First-principles data

Q: What does r2SCAN+rVV10 give for rhombohedral Ni₂SbTe₂ in R-3m, rhombohedral?
A: The mass per unit volume is 7.97 g/cm^3, the decomposition energy (negative if stable) is 180 meV per atom, the cohesion energy is 3.63 eV/atom and the N(EF) is 0.75 per eV per atom.

Q: What does r2SCAN+rVV10 give for tetragonal LaOs₂Si₂ in I4/mmm, tetragonal?
A: The mass per unit volume is 10.76 g/cm^3, the decomposition energy (negative if stable) is -104 meV per atom, the cohesion energy is 6.96 eV/atom and the N(EF) is 0.43 per eV per atom.